Crystal; Space group; Functional; Result
K3Cu3Th2S7 (potassium copper thorium sulfide); Cmcm; r²SCAN; "field gradient Vzz (Th) 14.9 ×10²¹ V/m²; field gradient's asymmetry (Th) 0.50; quadrupole coupling size (Th) 1117 MHz; highest NQR line (Th) 321 MHz"
TaRu3 intermetallic; P-6m2; r²SCAN; "field gradient Vzz (Ta) -10.9 ×10²¹ V/m²; field gradient's asymmetry (Ta) 0.00; quadrupole coupling size (Ta) 833 MHz; highest NQR line (Ta) 179 MHz"
AuSc6O12 (gold scandium oxide); R-3; r²SCAN; "field gradient Vzz (Sc) -3.28 ×10²¹ V/m²; field gradient's asymmetry (Sc) 0.42; quadrupole coupling size (Sc) 17.4 MHz; highest NQR line (Sc) 3.67 MHz"
CCe2Si2Tc2; C2/m; r²SCAN; "field gradient Vzz (Tc) -2.32 ×10²¹ V/m²; field gradient's asymmetry (Tc) 0.27; quadrupole coupling size (Tc) 7.22 MHz; highest NQR line (Tc) 1.20 MHz; field gradient Vzz (Si) 4.02 ×10²¹ V/m²; field gradient's asymmetry (Si) 0.64"
BaNi2Al9; P6/mmm; r²SCAN; "field gradient Vzz (Ba) 0.92 ×10²¹ V/m²; field gradient's asymmetry (Ba) 0.00; quadrupole coupling size (Ba) 5.26 MHz; highest NQR line (Ba) 2.63 MHz; field gradient Vzz (Ni) -1.78 ×10²¹ V/m²; field gradient's asymmetry (Ni) 0.00"
ZrTaAs (zirconium tantalum arsenide); I4/mmm; r²SCAN; "field gradient Vzz (Zr) -9.15 ×10²¹ V/m²; field gradient's asymmetry (Zr) 0.00; quadrupole coupling size (Zr) 38.9 MHz; highest NQR line (Zr) 11.7 MHz; field gradient Vzz (Ta) -25.8 ×10²¹ V/m²; field gradient's asymmetry (Ta) 0.20"
SrCuZnGa2 intermetallic; I-4m2; r²SCAN; "field gradient Vzz (Sr) 0.98 ×10²¹ V/m²; field gradient's asymmetry (Sr) 0.00; quadrupole coupling size (Sr) 7.26 MHz; highest NQR line (Sr) 1.21 MHz; field gradient Vzz (Cu) 0.19 ×10²¹ V/m²; field gradient's asymmetry (Cu) 0.00"
AgAlCuMg3Y3; P-6; r²SCAN; "field gradient Vzz (Cu) 0.57 ×10²¹ V/m²; field gradient's asymmetry (Cu) 0.00; quadrupole coupling size (Cu) 3.02 MHz; highest NQR line (Cu) 1.51 MHz; field gradient Vzz (Ag) 3.98 ×10²¹ V/m²; field gradient's asymmetry (Ag) 0.00"
Ag2PbAuCl6 (silver lead gold chloride); P-1; r2SCAN+rVV10; "field gradient Vzz (Ag) -7.20 ×10²¹ V/m²; field gradient's asymmetry (Ag) 0.66; field gradient Vzz (Pb) -14.8 ×10²¹ V/m²; field gradient's asymmetry (Pb) 0.25"
C9H7ClN2O2; P-1; r2SCAN+rVV10; "field gradient Vzz (Cl) 35.3 ×10²¹ V/m²; field gradient's asymmetry (Cl) 0.10; quadrupole coupling size (Cl) 69.8 MHz; highest NQR line (Cl) 34.9 MHz"
MgRh2Zn2 intermetallic; C2/m; r²SCAN; "field gradient Vzz (Mg) 1.69 ×10²¹ V/m²; field gradient's asymmetry (Mg) 0.71; quadrupole coupling size (Mg) 8.12 MHz; highest NQR line (Mg) 2.25 MHz; field gradient Vzz (Rh) 2.03 ×10²¹ V/m²; field gradient's asymmetry (Rh) 0.51"
Mg14CoCrO16 (magnesium cobalt chromium oxide); P4/mmm; r2SCAN+U; "field gradient Vzz (Co) -5.31 ×10²¹ V/m²; field gradient's asymmetry (Co) 0.22; quadrupole coupling size (Co) 53.9 MHz; highest NQR line (Co) 11.5 MHz; field gradient Vzz (Cr) -4.16 ×10²¹ V/m²; field gradient's asymmetry (Cr) 0.00"
Dy3CoGaS7 (dysprosium cobalt gallium sulfide); P63; r²SCAN; "field gradient Vzz (Co) -9.86 ×10²¹ V/m²; field gradient's asymmetry (Co) 0.30; quadrupole coupling size (Co) 100 MHz; highest NQR line (Co) 21.3 MHz; field gradient Vzz (Ga) -0.36 ×10²¹ V/m²; field gradient's asymmetry (Ga) 0.21"
LaMgAg2; P63/mmc; r²SCAN; "field gradient Vzz (La) -3.45 ×10²¹ V/m²; field gradient's asymmetry (La) 0.00; quadrupole coupling size (La) 17.2 MHz; highest NQR line (La) 3.68 MHz; field gradient Vzz (Mg) 1.94 ×10²¹ V/m²; field gradient's asymmetry (Mg) 0.00"
HfZrBiAs (hafnium zirconium bismuth arsenide); P63mc; r²SCAN; "field gradient Vzz (Hf) -5.15 ×10²¹ V/m²; field gradient's asymmetry (Hf) 0.00; quadrupole coupling size (Hf) 420 MHz; highest NQR line (Hf) 89.9 MHz; field gradient Vzz (Zr) -1.78 ×10²¹ V/m²; field gradient's asymmetry (Zr) 0.00"
LuBiO3 (lutetium bismuth oxide); R-3; r²SCAN; "field gradient Vzz (Lu) 6.09 ×10²¹ V/m²; field gradient's asymmetry (Lu) 0.00; quadrupole coupling size (Lu) 514 MHz; highest NQR line (Lu) 110 MHz; field gradient Vzz (Bi) -31.8 ×10²¹ V/m²; field gradient's asymmetry (Bi) 0.00"